Calculated properties

formula; symmetry; system; functional; remark; result
HfO2 in the tetragonal P42/nmc phase with 6.25% silicon and 6.25% titanium substitution on the cation sublattice; -; stress-free, Hf28Si2Ti2O64 SQS supercell, one configuration; r2SCAN+rVV10; the tetragonal cell is distorted, and is tetragonal only on average; "effective number of nearest neighbors of Si 4.0; mean bond length at Si sites 1.659 Å; effective number of nearest neighbors of Hf 6.3; mean bond length at Hf sites 2.115 Å; effective number of nearest neighbors of Ti 5.8; mean bond length at Ti sites 1.991 Å"
bare monoclinic HfO2(001); -; "F atom (in C4F4; bonded to C, and to Hf of the surface) of reacted hexafluorobutadiene (split into C4F4 (on Hf and O) and 2 × F (on Hf)), coverage 0.95 per nm²"; r2SCAN ΔSCF on r2SCAN+rVV10 geometries; "its lab check passed, but had no case like this; the surface is metastable, as it has a lower form; other products may be lower"; F 1s binding energy (referenced to the vacuum level of the adsorbate-free surface, calibrated to one measured line) 691.58 eV
amorphous In-Ga oxide (In:Ga = 3:1); -; In atom (bonded to 5 O at 2.04 to 2.26 Å), defect-free, quenched sample 8; r2SCAN; "such values missed their lab check, which had only other elements; a learned potential made the glass"; "quadrupole coupling constant C_Q of ¹¹⁵In 196 MHz; electric-field-gradient (EFG) asymmetry η 0.52"
gas-phase dissociative ionization e⁻ + Co(CO)(NO)(thf) → Co(NO)(thf) + CO⁺ + 2 e⁻; -; thf: tetrahydrofuran; ωB97M-V//ωB97X-D3(BJ); "not checked against measurements; spin-contaminated"; thermochemical reaction threshold ΔE(0 K) 15.45 eV
a-Zr2Al2O7; -; reaction Zr-O + HCl → Zr-Cl + H-O of one molecule with one Zr-O bond, for one 2.17 Å bond chosen as representative, with 8 O around the Zr under attack and 1 Al plus 2 Zr around the leaving O, at 97° and 112° to the bond; r2SCAN+rVV10; "a learned potential made the glass; other bonds change too; the molecule splits at another bond first; the attacked bond doesn't fully break"; zero-point vibrational energy correction to the reaction energy (isolated molecule and bare glass as reactants) 0.20 eV
outward diffusion of S at the Ru(10-11) surface; -; 1.5 S atoms/nm², from its most stable site 2.15 to 4.3 Å deep to that on the surface; rev-vdW-DF2; "not checked against measurements; a host atom moved far off its site; the saddle leads to a state with a displaced host atom"; "overall ΔE‡ (no ZPE correction) 0.41 eV; zero-point energy (ZPE) contribution to the activation barrier -0.02 eV; pre-exponential factor k0 of the rate coefficient at 300 °C 7.1e+12 s⁻¹"
hydrogen-passivated Si0.5Ge0.5(100)-2×1 surface with a single H bonded to every dimer atom; -; etch step (*Ge)(*Si)(*SiH)GeF + HF(g) + H2O(g) → (*Ge)(*SiH)GeF2 + *SiH + H2O(g) (HF breaking the Ge-Si back bond, with H2O as the proton's relay), at the reacting Ge, whose initial neighbours F, Si, Si and Ge sit at 1.77, 2.40, 2.47 and 2.44 Å, with cleavage of the 2.40 Å bond, lateral cell area 1.22 nm²; RPBE//r2SCAN+rVV10; "not checked against measurements; one random arrangement of the alloy"; "energy of co-adsorption of both molecules prior to reaction (exothermic negative) -0.46 eV; energy of the separated products relative to the separated reactants 0.26 eV; relative energy of the adsorbed product state (separated reactants = 0) 0.28 eV; desorption energy E_des of the volatile product -0.02 eV"
wurtzite GaN; P63mc; Ce on Ga's site, charge +1, no free-carrier scattering, averaged over directions; PBEsol (partly with r2SCAN force constants) + T-matrix and Boltzmann transport; "the same calculation in r2SCAN missed its lab check on dopants that give free carriers; the defect's scattering is probably a little low"; "defect concentration for a 10% reduction in lattice thermal conductivity at 300 K 2e+18 per cm³; defect concentration for a 50% reduction in lattice thermal conductivity at 300 K 4.8e+19 per cm³"
tantalum monocarbide; No. 225; yttrium diffusing by the vacancy mechanism, Ta-site substitutional–vacancy pair, vacancy also on the Ta site; RPBE on r2SCAN geometries; not checked against measurements; solute–vacancy binding enthalpy at 0 K (positive when the pair is bound) -0.06 eV
amorphous InGaZnO_x (In/Ga/Zn molar ratio 1/4/1); -; "In atom (bonded to 5 O; to 4 O without the defect; 2.76 Å from the defect) at an O vacancy holding two H (charge +2; as one H on metal and a hydroxyl; the missing O was bonded to 1 In, 1 Ga and 1 Zn; nearest metals Ga at 2.0 Å, In at 2.2 Å, Zn at 2.2 Å, Ga at 3.2 Å and Ga at 3.8 Å)"; r2SCAN; "not checked against measurements; a learned potential made the glass; without the cell's charged background, about 0.2 eV higher per unit of positive charge; with the core hole its sign may differ"; "In 1s XPS binding energy shift (initial-state approximation) referenced to the mean of all In sites in the defect-free film 0.43 eV; In 1s binding energy shift in the initial-state approximation, relative to the same atom without the defect -0.24 eV"
amorphous In2O3; -; "O atom (bonded to 3 In; 2.64 Å from the defect) at an O vacancy holding one H (charge -1; as H on metal; the missing O was bonded to 3 In; nearest metals In at 1.7 Å, In at 1.9 Å, In at 2.2 Å, In at 3.3 Å and In at 3.7 Å)"; LAK on r2SCAN geometries; "such values missed their lab check; a learned potential made the glass; the structure isn't a minimum in HSE06; it may ionize in a larger cell; metals trap two of the electrons, and in HSE06 such forms are almost never as stable as charge +1"; ¹⁷O quadrupolar coupling constant C_Q 3.96 MHz
diamond cubic silicon; -; complex of a platinum substitutional and a tellurium substitutional, charge +1, spin 1/2, about Cs symmetry, nucleus: Si with 4 Si at 2.35 to 2.37 Å, 3.88 Å from the atom with the most spin, mean of 2 alike; DD-PBE0 on HSE06 geometries; -; integrated spin magnetization in the atom's Voronoi volume 0.042 electrons
flat-constrained layered hexagonal AlN with 2.08% As substitution on the anion sublattice; -; unstrained Al48N47As supercell; PBEsol; not checked against measurements; "cell parameter a 3.318 Å; unit-cell parameter c 4.195 Å"
α-cristobalite SiO2(101) with a single-silanol surface concentration of 4.9 × 10¹⁴ cm⁻²; -; "reaction Ta-O-H* + SiCl4 → Ta-O-SiCl3* + HCl (next cycle's ligand exchange; following O-H* + TaCl5 → O-TaCl4* + HCl and then O-TaCl4* + H2O → O-TaCl3(OH)* + HCl and then O-TaCl3(OH)* + H2O → O-TaCl2(OH)2* + HCl and then O-TaCl2(OH)2* + H2O → O-TaCl(OH)3* + HCl and then O-TaCl(OH)3* + H2O → O-Ta(OH)4* + HCl; the grafted Ta is bonded to one O and one OH of the surface), in-plane supercell area of 1.63 nm²"; transition-state theory on rev-vdW-DF2//r2SCAN+rVV10; r2SCAN+rVV10 missed its lab check on barriers; "log10 k for the surface reaction of the adsorbed reactant (k in s⁻¹, 300 °C) 8.9; log10 k for the surface reaction of the adsorbed reactant (k in s⁻¹, 400 °C) 9.6"
amorphous InGaZnO_x (In/Ga/Zn molar ratio 2/1/1); -; "O atom (neighbours Zn at 1.98 Å (which has 4 O), In at 2.11 Å (6 O), In at 2.18 Å (6 O), In at 2.19 Å (5 O); 2.28 Å from the defect) at an O vacancy (charge +2; the missing O was bonded to 3 In and 1 Zn; nearest metals In at 2.2 Å, In at 2.4 Å, In at 2.4 Å, Zn at 2.9 Å and Ga at 3.5 Å), 1 eV smearing, energy calibration from the experimental ZnO peak position"; LAK with a full core hole on r2SCAN geometries; "such values missed their lab check; a learned potential made the glass; includes a lasting rearrangement of the glass"; "O K-edge absorption onset at a cross section of 0.25 Mb 531.97 eV; centroid energy of the O K-edge absorption spectrum between 528 and 548 eV 538.30 eV; photon energy of the 1st of 2 absorption maxima at the oxygen K edge 533.8 eV; hν at the 2nd of 2 O K-edge absorption maxima 539.0 eV"
aqueous hydrolysis of the silicon model compound SiF3-SiH2OH at the Si-Si bond; -; +3 explicit H2O, pure H2O, associative, not the lowest path found; PBE0-D3(BJ)/SMD//B3LYP-D4; this method missed its lab check; overall free-energy barrier ΔG‡ (25 °C, largest climb from the reactants or any earlier minimum) 85.8 kJ mol⁻¹